{"compound": "Al(CH3)2Cp adsorbed on Al/Ni-terminated NiAl(110)", "method": "rev-vdW-DF2", "shortest adsorbate-to-substrate Al–Ni bond distance [Å]": 2.62, "shortest bond between an Al atom of the adsorbate and an Al atom of the surface [Å]": 2.72, "shortest adsorbate-to-substrate C–Ni bond distance [Å]": 2.09, "shortest adsorbate-to-substrate C–Al bond distance [Å]": 2.18, "maximum Al-C bond length within the adsorbate [Å]": 2.35, "max. C-C bond length (adsorbate) [Å]": 1.50}